DFT results

## TiAlN2 (space group I41/amd), interstitial Fe, an ordered alloy
optB86b-vdW on r²SCAN geometries results
μ(Fe): 0 μ_B

## TaN (space group P-6m2), Fe migration by the interstitial mechanism
PBEsol on r²SCAN geometries results
transition-state iron magnetic moment: 0.35 μ_B

## W2C (space group P-31m), Fe migration by the vacancy mechanism, on W's site, paired with a vacancy of W
optB86b-vdW on r²SCAN geometries results
magnetic moment of Fe in the lowest-energy state: 1.56 μ_B